Within r2SCAN meta-GGA, KAgF4 in C2/m, no. 12 is found to have a formation energy of -1.91 eV atom⁻¹.
Ca2PbCl6 in P-6 was studied in r2SCAN meta-GGA, where its formation energy equals -2.24 eV atom⁻¹.
Within r2SCAN meta-GGA, Gd2OsO7 in P-1, no. 2 is found to have a formation energy of -2.32 eV atom⁻¹.
GaSbCl6 in Cc, no. 9 was studied in r2SCAN+rVV10, where its formation energy equals -1.18 eV atom⁻¹.
Within r2SCAN meta-GGA, ThAuAl in F-43m, no. 216 is found to have a formation energy of -0.62 eV atom⁻¹.
Within r2SCAN meta-GGA, LiGaSnF6 in Pc, no. 7 is found to have a formation energy of -2.76 eV atom⁻¹.
Within r2SCAN+rVV10, Eu2MgPBr3 in P-3m1, no. 164 is found to have a formation energy of -1.86 eV atom⁻¹.
Within r2SCAN+U, LiCoMn2O6 in R3, no. 146 is found to have a formation energy of -1.76 eV atom⁻¹.
Within r2SCAN meta-GGA, Ba4Ir5Cd in Pmmm, no. 47 is found to have a formation energy of -0.22 eV atom⁻¹.
Within r2SCAN meta-GGA, Lu3TlN in Pm-3m, no. 221 is found to have a formation energy of -1.06 eV atom⁻¹.
Fe2CrVO6 in R3, no. 146 was studied in r2SCAN meta-GGA, where its formation energy equals -2.12 eV atom⁻¹.
LuTiSn in I4/mmm, no. 139 (non-spin-polarized) was studied in r2SCAN meta-GGA, where its formation energy equals -0.50 eV atom⁻¹.
Li2HgSn in F-43m, no. 216 was studied in r2SCAN+rVV10, where its formation energy equals -0.36 eV atom⁻¹.
Within r2SCAN meta-GGA, Na4Ta5W4H12 in I4/mmm, no. 139 is found to have a formation energy of -0.17 eV atom⁻¹.
Within r2SCAN meta-GGA, AlPaMoO7 in R3m is found to have a formation energy of -2.94 eV atom⁻¹.
Sr2MnRuO6 in I4/m, no. 87 was studied in r2SCAN+U, where its formation energy equals -2.37 eV atom⁻¹.
B1 YN was studied in r2SCAN meta-GGA, where its formation energy equals -1.96 eV atom⁻¹. Measurements on it find a formation enthalpy of -71.5 kcal/mol (fcc, 298 K).
Within r2SCAN meta-GGA, Mn2FeGeO7(OH) in Pm is found to have a formation energy of -1.77 eV atom⁻¹.
Within r2SCAN+rVV10, BaSrOI2 in Ima2, no. 46 is found to have a formation energy of -2.46 eV atom⁻¹.
Mg4Os2Be in I4/mmm, no. 139 was studied in r2SCAN+rVV10, where its formation energy equals 0.36 eV atom⁻¹.
rock salt ThGe was studied in r2SCAN meta-GGA, where its formation energy equals -0.91 eV atom⁻¹.
Ba2CoO3 in P-1, no. 2 was studied in r2SCAN+U, where its formation energy equals -2.36 eV atom⁻¹.
Within r2SCAN+U, NaMnF3 in Fdd2, no. 43 is found to have a formation energy of -2.91 eV atom⁻¹.
Within r2SCAN+D4, SbSe7I in P-1 is found to have a formation energy of -0.06 eV atom⁻¹.
Within r2SCAN meta-GGA, Gd2MgCu2 in P4/mbm, no. 127 is found to have a formation energy of -0.19 eV atom⁻¹.
Ba2MgN2 in Ibam, no. 72 was studied in r2SCAN meta-GGA, where its formation energy equals -0.59 eV atom⁻¹.
Within r2SCAN+rVV10, Hf3SnN in Pm-3m, no. 221 is found to have a formation energy of -0.80 eV atom⁻¹.
Sr3FeN3 in P6_3/m, no. 176 was studied in r2SCAN meta-GGA, where its formation energy equals -0.81 eV atom⁻¹.
Within r2SCAN meta-GGA, CeOs3B2 in P6/mmm, no. 191 is found to have a formation energy of -0.40 eV atom⁻¹.
Within DFT (PBE), CaMgNi3Si in R3m, no. 160 is found to have a formation energy of -0.41 eV atom⁻¹.
Within r2SCAN+rVV10, TlLaSe2 in Fd-3m, no. 227 is found to have a formation energy of -1.64 eV atom⁻¹.
Cs2NaVO4 in P2_1/m, no. 11 was studied in DFT (PBE), where its formation energy equals -2.19 eV atom⁻¹.